Simulation summary

Formula	Symmetry	System	Functional	CBM depth below vacuum [eV]
ZnSnN₂ (112̄0) surface	R3m, rhombohedral	d_slab = 8.5 Å	DFT-PBEsol	4.8